Calculated properties

hybrid DFT (HSE06) predicts that a P dopant on an As site (P_{As}) in As3CS3Sc8 [R-3m] (1-in-6 replacement) (remark: doubtful: it includes the strain energy of another functional's geometry) has a substitution energy of -0.4 eV.

PET-OMat-S (machine-learned potential) gives a Pd dopant on a Sn site (Pd_{Sn}) in CdI2-type Se2Sn (1-in-9 replacement) (remark: doubtful: it includes the strain energy of another functional's geometry) a substitution energy of 0.1 eV.

DFT (PBEsol) gives a Fe dopant on a Mn site (Fe_{Mn}) in F5FrMnRb [Pmmm] (1-in-4 replacement) a substitution energy of 1.1 eV.

MACE-MPA-0 (machine-learned potential) predicts that a Cl dopant on an O site (Cl_{O}) in Ge2La2OY2 [I4/mmm] (1-in-5 replacement) has a substitution energy of 4.6 eV.